Calculated properties

We ran HSE06 on Ge substituting for Sb in Zr5Ga2Sb in Fmmm (1 in 4) and found that its near-Fermi-level density of states (DOS, window half-width ≈ 0.4 eV) is 0.835 states/eV per atom. When a neutral indium self-interstitial (In$_\text{i}$) in Ag$_{6}$InAl in R-3 (periodic cell with 32 atoms) is calculated with PBEsol, the near-Fermi-level density of states (DOS, window half-width ≈ 0.4 eV) is 0.267 states/eV per atom. We ran PBEsol on gallium incorporated on the platinum sublattice (Ga$_\text{Pt}$) in SrPtZn in Pnma (sublattice concentration 1/8) and found that its near-Fermi-level density of states (DOS, window half-width ≈ 0.4 eV) is 0.444 states/eV per atom. When a neutral palladium monovacancy (V$_\text{Pd}$) (8-fold site) in Sc$_{5}$RhPd$_{4}$ in P4/mmm (periodic cell with 40 atoms) is calculated with BEEF-vdW, the near-Fermi-level density of states (DOS, window half-width ≈ 0.4 eV) is 0.760 states/eV per atom. We ran PBEsol on Mg2RhAu4 in I4/mmm and found that its near-Fermi-level density of states (DOS, window half-width ≈ 0.4 eV) is 0.394 states/eV per atom. We ran PBEsol on a neutral nitrogen monovacancy (V$_\text{N}$) in ε-Ti$_{2}$N in P4$_{2}$/mnm (periodic cell with 24 atoms) and found that its near-Fermi-level density of states (DOS, window half-width ≈ 0.4 eV) is 0.614 states/eV per atom. When mercury incorporated on the aluminum sublattice (Hg$_\text{Al}$) in MnAl in Pm-3m (sublattice concentration 1/16) is calculated with HSE12s, the near-Fermi-level density of states (DOS, window half-width ≈ 0.4 eV) is 0.299 states/eV per atom, the near-E$_{F}$ spin polarization is -47.33 %, the net spin magnetic moment per cell is 57.06 Bohr magnetons and the largest on-site spin moment is 3.818 Bohr magnetons. When a neutral molybdenum monovacancy (V$_\text{Mo}$) (next to 7 Ge and 2 Si) in TaMo$_{3}$Si$_{2}$Ge$_{6}$ in Pm (periodic cell with 24 atoms) is calculated with PBEsol, the near-Fermi-level density of states (DOS, window half-width ≈ 0.4 eV) is 0.330 states/eV per atom.